cation-ordered rock-salt Li₃NbO₄ by MS2 → theoretical largest energy gap near the Fermi level 4.436 eV, theoretical electronic gap between occupied and empty levels 4.436 eV
Nb₆PdV (space group No. 139), nickel incorporated on the palladium sublattice (Ni(Pd)), 1 in 4 by N12 → DOS near EF (about ±0.4 eV) 1.108 states/eV per atom
As₃Pd₄Sr₂ (space group No. 119) by DFT-r2SCAN → cell length a 4.318 Å, unit-cell parameter c 20.10 Å, mass per unit volume 7.317 g/cm3, average nearest-neighbor distance 2.658 Å, minimum interatomic distance 2.423 Å
F₄Zr, neutral fluorine-site vacancy (V(F)) in a sheet, 40-atom cell, Zr-rich by optB88-vdW (remark: doubtful: it includes the strain energy of another functional's geometry) → formation energy E_f 1.24 eV
melilite-type Eu₂MgO₇Si₂, yttrium incorporated on the europium sublattice (Y(Eu)), 1 in 8 by DFT-HSE06 → DOS near EF (about ±0.4 eV) 0.051 states/eV per atom, spin polarization P close to the Fermi level 24.56 %, total spin moment ms of the cell 49.44 μ_B, largest single-site spin moment (m_max) 6.894 μ_B
CoGa₆Ni₂Ru₃ (space group No. 107) by PET-OMat-S (machine-learned potential) → bulk modulus K 172 GPa
InPt₅, slab cut parallel to the (010) plane, about 8 Å thick ({110} on the underlying cubic axes) by HISS → theoretical energy band gap 0.00 eV
Ir₂Y₅ (space group No. 15), (001) facet, 3.5 Å film by DFT-PBEsol → DOS near EF (about ±0.2 eV) 1.129 states/eV per atom
Ag3AuSe2 (space group R32), Pb substituting for Ag, 1 in 12 by DFT-HSE06 (remark: doubtful: it includes the strain energy of another functional's geometry) → substitutional energy 0.72 eV
AuTa₈ (space group No. 139), (001) facet, 6.8 Å film by DFT-HSE06 (remark: doubtful: it includes the strain energy of another functional's geometry) → surface energy per unit area 2.94 J/m^2
CHf₆N (space group No. 163), lead incorporated on the hafnium sublattice (Pb(Hf)), 1 in 24 by DFT-PBEsol → substitutional energy 1.95 eV
ordered PbS₀.₅Te₀.₅ (space group No. 12), (001) facet, 14.3 Å film by DFT-PBEsol → ionization potential 4.09 eV